First-principles data

Pd$_{2}$Ge (space group P6$_{3}$/mmc) was studied in HSE06 (remark: doubtful: it includes the strain energy of another functional's geometry), where its ΔH$_{f}$ equals -0.6 eV/atom. Within PET-OMat-S (machine-learned potential), Co$_{2}$WGe$_{2}$ (space group I4/mmm) is found to have a ΔH$_{f}$ of 0.3 eV/atom. Within MACE-MPA-0 (machine-learned potential), SnZn$_{4}$O$_{5}$ (space group Immm) is found to have a ΔH$_{f}$ of -1.2 eV/atom. Within rev-vdW-DF2, YHfNi2 (space group P4/mmm) is found to have a ΔH$_{f}$ of -0.5 eV/atom.